Computed values

formula, symmetry, theory, remark, net moment [μB/atom]
YRhTe, F-43m, r2SCAN, -, 0.00
CsGaTe2, I-4m2, r2SCAN, -, 0.00
Rb2BaNi2O5, Cmcm, r2SCAN+U, -, 0.00
MnBr2·2H2O, C2/m, r2SCAN+rVV10, -, 0.00
YFe5PS3, Pm, r2SCAN, the magnetic order is undecided, 0.00
Ca3Lu2Ge3O12, Ia-3d, r2SCANh, -, 0.00
RbHg2F6, P4/m, r2SCANh, -, 0.00
Pr2AlRhO6, R-3, r2SCAN, 4f moments left out, 0.00
Al4BAs5, I-4, HSEsol, -, 0.00
KFeF3, I4/mcm, r2SCAN+U, -, 0.00
VMnRu2, Fm-3m, PBE, -, 0.98
Mg2Ti3N5, P-1, r2SCAN, -, 0.00
Na2CrF4, P21/c, r2SCAN+U, the magnetic order is undecided, 0.57
FeO, P-1, r2SCAN+U, the magnetic order is undecided, 0.12
LiAlPo2, I-42d, HSEsol, -, 0.00
UO3, P63/mmc, r2SCAN+rVV10, -, 0.00